Computed values

DFT (r2SCAN) predicts that IrCuAl2 (P4/mmm) (remark: without LO-TO splitting) has a highest zone-center phonon of 402 cm-1.